Au2Cu2AlIn3Te8 (C2) | LDA (remark: doubtful: it includes the strain energy of another functional's geometry) | formation energy referenced to the I-4 phases of AuCuIn2Te4 and AuCuAl2Te4: 5.457 meV per atom